| compound | space group | system | method | result | measured |
|---|---|---|---|---|---|
| wurtzite ZnO | P63mc | +0.5% uniaxial strain along [0001] | GGA-PBE | lattice constant a 3.282 Å; lattice constant c 5.333 Å; density 5.434 g/cm³; mean distance to the nearest neighbour 2.004 Å; shortest distance from Zn to its first shell of neighbours 2.004 Å; longest distance from Zn to its first shell of neighbours 2.013 Å | unstrained ZnO (wurtzite, P63mc): a = 3.25, c = 5.213 Å (298 K); unstrained ZnO (zincite, P63mc): density = 5.675 g/cm³ (298 K, theoretical, from X-ray diffraction) |
| CaHfO6RuSr | F-43m | - | GGA-PBEsol | net magnetic moment 0.20 μB/atom | - |